Calculated properties

When SiFCH₃ on the Co/Si-terminated (110) surface of CoSi₂ is calculated with rev-vdW-DF2, the shortest bond from adsorbate Si to surface Co is 2.22 Å, the shortest bond from adsorbate Si to surface Si is 2.40 Å, the C-H bond length within the adsorbate is 1.10 Å, the C-Si bond length within the adsorbate is 1.87 Å and the Si-F bond length within the adsorbate is 1.63 Å.